Computed values

Y2NiIr2 (C2/c, #15) | DFT-r2SCAN | average Bader charge of Y: 1.68 e | average Bader charge of Ni: -0.38 e | average Bader charge of Ir: -1.49 e
Ca3Pt9B2As (P-3m1, #164) | DFT-r2SCAN | average Bader charge of Ca: 1.44 e | average Bader charge of Pt: -0.56 e | average Bader charge of B: 0.28 e | average Bader charge of As: 0.12 e
La2CoInGa (P4/mmm, #123) | DFT-r2SCAN | average Bader charge of La: 1.20 e | average Bader charge of Co: -0.92 e | average Bader charge of In: -1.11 e | average Bader charge of Ga: -0.37 e
ordered Ta2W0.5Mo2.5 (P4/mmm, #123) | DFT-r2SCAN | average Bader charge of Ta: 0.58 e | average Bader charge of W: -0.11 e | average Bader charge of Mo: -0.44 e
Fe3(PO4)2·8H2O (C2/m, #12) | r2SCAN+U+rVV10 | average Bader charge of Fe: 1.53 e | average Bader charge of H: 0.63 e | average Bader charge of P: 3.86 e | average Bader charge of O: -1.40 e
TiPt9Ga2 (P4/mmm, #123) | DFT-r2SCAN | average Bader charge of Ti: 1.71 e | average Bader charge of Pt: -0.41 e | average Bader charge of Ga: 0.97 e
LiBa3IrO6 (C2/c, #15) | DFT-r2SCAN | average Bader charge of Li: 0.91 e | average Bader charge of Ba: 1.55 e | average Bader charge of Ir: 1.93 e | average Bader charge of O: -1.24 e
Ti3Mn2Ir (P4/mmm, #123) | DFT-r2SCAN | average Bader charge of Ti: 1.29 e | average Bader charge of Mn: -1.10 e | average Bader charge of Ir: -1.66 e
Ra3MnSn2O9 (P-3m1, #164) | r2SCAN+U | average Bader charge of Ra: 1.61 e | average Bader charge of Mn: 2.00 e | average Bader charge of Sn: 2.54 e | average Bader charge of O: -1.32 e
Zr2Co2In (P4/mbm) | DFT-r2SCAN | average Bader charge of Zr: 1.41 e | average Bader charge of Co: -1.12 e | average Bader charge of In: -0.57 e
Y2FeIrAl4 (Amm2, #38) | DFT-r2SCAN | average Bader charge of Y: 1.63 e | average Bader charge of Fe: -2.50 e | average Bader charge of Ir: -4.24 e | average Bader charge of Al: 0.87 e
MgV3(SO4)6 (P1, #1) | r2SCAN+U | average Bader charge of Mg: 1.80 e | average Bader charge of V: 2.18 e | average Bader charge of S: 4.14 e | average Bader charge of O: -1.38 e